[r²SCAN] GdAuAs2 (Pnma): second-order elastic constant C44 = 65.0 GPa, second-order elastic constant C55 = 35.4 GPa, second-order elastic constant C66 = 36.4 GPa
[r²SCAN+rVV10] triclinic C12H15NO4 (P-1): second-order elastic constant C44 = 10.3 GPa, second-order elastic constant C55 = 2.6 GPa, second-order elastic constant C66 = 2.0 GPa, second-order elastic constant C14 = 0.3 GPa, second-order elastic constant C15 = 0.3 GPa, second-order elastic constant C16 = 0.1 GPa
[r²SCAN] hexagonal Y3Zr4 intermetallic (P6_3/m): second-order elastic constant C11 = 103 GPa, second-order elastic constant C12 = 43.9 GPa, second-order elastic constant C13 = 41.5 GPa, second-order elastic constant C33 = 121 GPa, second-order elastic constant C44 = 32.5 GPa
[r²SCAN] MnFe (Pmmn): second-order elastic constant C11 = 163 GPa, second-order elastic constant C12 = 115 GPa, second-order elastic constant C13 = 71.5 GPa, second-order elastic constant C22 = 254 GPa, second-order elastic constant C23 = 15.6 GPa, second-order elastic constant C33 = 262 GPa
[r²SCAN] AuInAl (P4/nmm): second-order elastic constant C11 = 141 GPa, second-order elastic constant C12 = 64.4 GPa, second-order elastic constant C13 = 79.1 GPa, second-order elastic constant C33 = 127 GPa, second-order elastic constant C44 = 42.7 GPa, second-order elastic constant C66 = 28.6 GPa
[r²SCAN+rVV10] tetragonal ZrSnBi intermetallic (P4/nmm): second-order elastic constant C11 = 155 GPa, second-order elastic constant C12 = 72.2 GPa, second-order elastic constant C13 = 46.1 GPa, second-order elastic constant C33 = 169 GPa, second-order elastic constant C44 = 50.5 GPa, second-order elastic constant C66 = 90.4 GPa
[r²SCAN] LaRu2Sb2 (P4/nmm): second-order elastic constant C11 = 194 GPa, second-order elastic constant C12 = 95.9 GPa, second-order elastic constant C13 = 104 GPa, second-order elastic constant C33 = 198 GPa, second-order elastic constant C44 = 43.1 GPa, second-order elastic constant C66 = 42.0 GPa
[r²SCAN] CsBe4(BO3)3 (Pnma): second-order elastic constant C44 = 57.5 GPa, second-order elastic constant C55 = 68.8 GPa, second-order elastic constant C66 = 87.3 GPa
[r²SCAN] Tm5Ru2 (C2/c): second-order elastic constant C44 = 41.9 GPa, second-order elastic constant C55 = 40.2 GPa, second-order elastic constant C66 = 24.5 GPa, second-order elastic constant C15 = 2.2 GPa, second-order elastic constant C25 = -4.7 GPa, second-order elastic constant C35 = 0.2 GPa
[r²SCAN] orthorhombic Sc2Zn3In3 intermetallic (Pmmm): second-order elastic constant C11 = 130 GPa, second-order elastic constant C12 = 48.9 GPa, second-order elastic constant C13 = 50.0 GPa, second-order elastic constant C22 = 132 GPa, second-order elastic constant C23 = 52.7 GPa, second-order elastic constant C33 = 129 GPa
[r²SCAN+U] rhombohedral HgNiF6 (mercury nickel fluoride) (R-3): second-order elastic constant C11 = 56.8 GPa, second-order elastic constant C12 = 18.6 GPa, second-order elastic constant C13 = 31.7 GPa, second-order elastic constant C33 = 70.4 GPa, second-order elastic constant C44 = 25.1 GPa, second-order elastic constant C14 = -10.1 GPa
[r²SCAN] tetragonal Ca2Pt4CuSi3 (calcium platinum copper silicide) (P-4m2) (remark: elastically unstable): second-order elastic constant C11 = 169 GPa, second-order elastic constant C12 = 90.3 GPa, second-order elastic constant C13 = 139 GPa, second-order elastic constant C33 = 185 GPa, second-order elastic constant C44 = 40.3 GPa, second-order elastic constant C66 = -7.1 GPa